1. m-ZrO$_2$($\bar{1}$11), clean before modification, with 5.3 O nm⁻² converted to 2 Br each, 1.33 nm² cell: r²SCAN+rVV10 (remark: a rebuilt layer, which a real surface needn't reach; from a provisional projection) mean Br-Zr ICOHP for added Br bonded to 2 Zr -2.67 eV, ICOBI-derived mean bond order of Br–Zr bonds formed by added Br having 2 Zr in the first coordination shell 0.49